Calculated properties

- La₂Ni₂Rh in Cmce, #64: DFT (r2SCAN) magnetization M 0.0 μB per atom
- CaTiTeO6 in P312: DFT (r2SCAN) magnetization M 0.0 μB per atom
- MgHgSi₂P₄ in I4̄, #82: DFT (r2SCAN) magnetization M 0.0 μB per atom
- ordered Hf₀.₇₅Ti₀.₂₅C in Pm3̄m, #221: DFT (r2SCAN) magnetization M 0.0 μB per atom
- CsBeCl3 in R3m: r2SCAN+rVV10 magnetization M 0.0 μB per atom
- skutterudite Ge₃Ir₂S₃: r2SCAN+rVV10 magnetization M 0.0 μB per atom
- Sc₂SnTe₄ in C2/m, #12: r2SCANh magnetization M 0.0 μB per atom
- Zr₄AlN₂ in Cmcm, #63: DFT (r2SCAN) magnetization M 0.0 μB per atom
- HfSe₅ in Cmcm, #63: r2SCAN+rVV10 magnetization M 0.0 μB per atom
- Bi2O3 in P-421c: DFT (r2SCAN) magnetization M 0.0 μB per atom
- Sc₂ZrO₅ in Cmc2₁, #36: DFT (r2SCAN) magnetization M 0.0 μB per atom
- TlHfSe₂ in P3̄m1, #164: r2SCAN+rVV10 magnetization M 0.0 μB per atom
- Ba2B4Se13 in P21/c: DFT (r2SCAN) magnetization M 0.0 μB per atom
- Ca₂ZnGe₃ in P6/mmm, #191: DFT (r2SCAN) magnetization M 0.0 μB per atom
- two-layer pseudowollastonite (CaSiO₃): r2SCAN0 magnetization M 0.0 μB per atom
- Ge₃As₂Te₆ in R3̄m, #166: r2SCAN+D4 magnetization M 0.0 μB per atom